CF$_{2}$ adsorbed on unpassivated 4H-SiC(11$\bar{2}$0), coverage 0.93 per nm², intact by r²SCAN+rVV10 (remark: at best metastable, as a reacted form is lower in r2SCAN+rVV10) → E$_{def}$(surface) 1.11 eV, E$_{def}$(adsorbate) 0.21 eV, adsorbate-surface interaction energy relative to the deformed fragments -4.45 eV, change in nonlocal dispersion energy on adsorption -0.21 eV, change in zero-point energy upon adsorption 0.10 eV, maximum harmonic frequency of the adsorbate 1060 cm⁻¹
wurtzite CdSe (P6₃mc) containing 1.1×10²¹ cm⁻³ of Br on the Se site (6.25% substitution), periodic array of neutral dopants, at the undoped r2SCAN+rVV10 lattice, no spin-orbit coupling by LAK on r²SCAN geometries (remark: the same calculation in HSE06 missed its lab check) → c-axis electron conductivity mass of the pristine host under equivalent rigid-band n-type doping 0.451 m_0, basal-plane (⊥ c) electron conductivity mass of the pristine host under equivalent rigid-band n-type doping 0.482 m_0
amorphous In-Ga oxide (In:Ga = 1:2), Ga atom (bonded to 5 O; 2.69 Å from the defect) at interstitial H (charge +1; as a hydroxyl; nearest metals Ga at 2.5 Å, Ga at 2.7 Å, Ga at 2.7 Å, In at 2.7 Å and Ga at 3.3 Å) by LAK on r²SCAN geometries (remark: such values missed their lab check; a learned potential made the glass) → NQCC C_Q for Ga-71 30.1 MHz
diffusion of the pair of substitutional Ti and a vacancy on Ni sites along the (110) twin boundary in MnP-type NiSi by DFT-PBEsol (remark: not checked against measurements) → defect formation energy at the boundary minus that of the same defect in bulk NiSi -1.25 eV
4% biaxially tensile-strained free-standing ML 2H-MoS$_{2}$ containing one P_S defect by DFT-HSE06 (remark: a lower bound, as the guest's own compounds aren't counted; not checked against measurements) → formation energy of the neutral defect under Mo-rich conditions, with P from black P 0.39 eV, formation energy of the neutral defect under S-rich conditions, with P from black P 1.78 eV
non-crystalline Ru$_{65}$W$_{35}$, melt-quenched by DFT-PBEsol (remark: a learned potential made the glass) → typical distance from W to the nearest atom of the same element 2.73 Å, typical distance from W to its nearest Ru neighbor 2.51 Å, typical distance from Ru to the nearest atom of the same element 2.55 Å
GaN, Sc$_{Ga}$ center, charge 0, atom: N with 3 Ga at 1.93 to 1.94 Å and 1 Sc at 2.06 Å, 2.1 Å from the defect by HSE06 ΔSCF on r²SCAN geometries (remark: such values missed their lab check) → N 1s core-electron binding energy shift (ΔCEBE) relative to the pristine lattice -0.40 eV
NbC in Fm-3m, Mg migration by the vacancy mechanism, on Nb's site, paired with a vacancy of Nb by DFT-r2SCAN (remark: not checked against measurements) → solute–vacancy binding enthalpy at 0 K (positive when the pair is bound) -0.09 eV
Mn diffusion along the Σ13 (510)[001] symmetric tilt grain boundary in fcc Cu by DFT-r2SCAN (remark: this method missed its lab check) → Q along [001] (formation + migration) 1.32 eV, Q along [1$\bar{5}$0] (formation + migration) 2.08 eV, activation energy in the easiest direction minus the bulk value -0.57 eV, lowest grain-boundary diffusion activation energy relative to bulk, including the segregation energy -1.18 eV
adsorbate-free TiN(100), reaction GaEt3 → GaEt2* + Et* (dissociative adsorption), 1.16 nm² cell by RPBE//r²SCAN+rVV10 (remark: not checked against measurements; its electronic state is in doubt) → reactant adsorption energy (negative if bound) 0.45 eV, reaction energy from separated reactants to product 1.21 eV
the product complex of the gas-phase protolysis Ru(acac)3 + HCl → Ru(acac)2Cl + Hacac, doublet; Hacac: acetylacetone (enol), acac: acetylacetonate by ωB97X-D3(BJ) → r_H–O (bond formed during the reaction) 1.00 Å, H-O Mayer bond order (bond formed by the reaction) 0.90
bond cleavage in CHCHCHCHC* to yield CHCHC* and C$_{2}$H$_{2}$* on the Si-terminated HfSi(210) slab (bulk cell with b < c < a) by optB88-vdW//rev-vdW-DF2 (remark: the same calculation in rev-vdW-DF2 missed its lab check; a much lower path may exist) → activation energy from the adsorbed reactant 1.67 eV
gas-phase abstraction channel Cu(dmap)2 + CH$_{3}$ → Cu(CH$_{3}$N(CH$_{3}$)CHCH(CH$_{3}$)O)(dmap) + CH$_{4}$, dmap: 1-dimethylamino-2-propoxide by r²SCAN-D4//ωB97X-D3(BJ) (remark: the same calculation in ωB97M-V missed its lab check on transition metals' reaction enthalpies) → 298 K reaction enthalpy -112.1 kJ/mol
Bi-substituted AlN (P63mc, N-site dopant fraction 2.78%, dopant concentration 1.3×10²¹ cm⁻³), periodic array of neutral dopants, at the undoped r2SCAN lattice, no spin-orbit coupling by TASK on r²SCAN geometries (remark: not checked against measurements) → ΔE$_{VBM}$ (doped minus undoped, host cores aligned) -0.168 eV, fraction of spectral weight preserved at the valence band edge 85 %, atom-projected weight of Bi at the valence band edge E$_{V}$ 1.2 %, ΔE$_{CBM}$ (doped minus undoped, host cores aligned) -0.150 eV, CBM spectral weight 82 %, Bi-projected weight of the conduction-band edge 0.8 %
non-crystalline Ga-Zn oxide of metal composition Ga:Zn = 1:1, H atom (neighbours Ga at 1.65 Å (which has 3 O), Zn at 2.05 Å (3 O), Zn at 2.11 Å (3 O); nearest O at 2.82 and 2.90 Å) at an O vacancy holding two H (charge +2; as one H on metal and a hydroxyl; the missing O was bonded to 1 Ga and 2 Zn; nearest metals Ga at 1.7 Å, Zn at 2.1 Å, Zn at 2.1 Å, Zn at 2.9 Å and Zn at 3.8 Å) by LAK on r²SCAN geometries (remark: such values missed their lab check, which had only other elements; a learned potential made the glass) → nuclear quadrupole coupling constant C_Q of ²H 0.057 MHz, EFG tensor asymmetry 0.49
non-crystalline In-Ga oxide of metal composition In:Ga = 2:1, O atom (neighbours In at 2.16 Å (which has 5 O), In at 2.17 Å (5 O), In at 2.21 Å (5 O), In at 2.31 Å (6 O); 2.88 Å from the defect) at an O vacancy holding two H (charge 0; as two H on metals; the missing O was bonded to 4 In; nearest metals In at 2.2 Å, In at 2.2 Å, In at 2.3 Å, In at 2.4 Å and Ga at 3.7 Å) by DFT-r2SCAN (remark: not checked against measurements; a learned potential made the glass; with the core hole its sign may differ) → initial-state contribution to the O 1s binding energy shift from the average over O atoms in the defect-free film 0.68 eV, O 1s BE shift (initial state only, same atom, defective minus pristine) 0.27 eV